Zr3Al3C5 (P63/mmc) by r2SCAN meta-GGA → density of states within about 0.4 eV of the Fermi energy 0.085 states/eV per atom
TaCrMo4N6 (P3m1) by DFT-LDA → density of states within about 0.4 eV of the Fermi energy 0.531 states/eV per atom, maximum spin magnetic moment on a single atom 0.002 Bohr magnetons
Ca3Sn2Te7 (I4/mmm), at 2 GPa by DFT-LDA → density of states within about 0.4 eV of the Fermi energy 0.506 states/eV per atom
TiVGa5 (Pmc21) by DFT (PBE) → density of states within about 0.4 eV of the Fermi energy 0.515 states/eV per atom
FeNiO2 (C2/m) by revPBE (remark: doubtful) → density of states within about 0.4 eV of the Fermi energy 0.753 states/eV per atom
VSnS4 (P-3m1), on the lattice of VSnSe4 by DFT-LDA → density of states within about 0.4 eV of the Fermi energy 0.512 states/eV per atom, spin polarisation near the Fermi level 83.26 %, maximum spin magnetic moment on a single atom 1.525 Bohr magnetons
Ba2CaNb3O9 (Cmmm), +2% uniaxial strain along [100], other dimensions held by DFT (PBE) → density of states within about 0.4 eV of the Fermi energy 0.242 states/eV per atom
Nb3TaO8 (C222), at 8 GPa by r2SCAN meta-GGA (remark: doubtful: the average over energy may be far from the value at the Fermi level itself, and can even change the other way) → density of states within about 0.4 eV of the Fermi energy 0.167 states/eV per atom
Ti3W3C2N4 (P3m1), on the lattice of Ti3Cr3C2N4 by DFT-LDA (remark: doubtful) → density of states within about 0.4 eV of the Fermi energy 0.380 states/eV per atom
PtNiGe (Pm), +1.6% biaxial strain in the (010) plane, other dimensions held by DFT (PBE) → density of states within about 0.4 eV of the Fermi energy 0.316 states/eV per atom, energy difference ΔE with respect to the unstrained lattice 6.900 meV atom⁻¹, average in-plane stress (tensile positive) 4.738 GPa
VO2(B) (C2/m), -1% biaxial strain in the (100) plane by DFT (PBE) → density of states within about 0.4 eV of the Fermi energy 0.411 states/eV per atom, spin polarisation near the Fermi level 91.54 %, maximum spin magnetic moment on a single atom 0.879 Bohr magnetons, energy difference ΔE with respect to the unstrained lattice 2.040 meV atom⁻¹, average in-plane stress (tensile positive) -2.877 GPa
Hf2ZrC3 (Fmmm) by DFT-LDA → density of states within about 0.4 eV of the Fermi energy 0.146 states/eV per atom